tetragonal Th$_3$Si$_2$ [P4/mbm] / r2SCAN / E$_{form}$: -0.7 eV/atom; vs expt.: formation enthalpy = -279.6 kJ/mol (298 K)